{"formula": "an extra Ni atom in amorphous SiOₓ with x = 1.75", "case": "charge 0, mean over cells", "xc": "DD-PBE0 on r²SCAN geometries", "remark": "not checked against measurements; the glass is a bond-switching model; an electronic state is unsure", "energy barrier to migrate 10 Å from the most stable site [eV]": 2.35}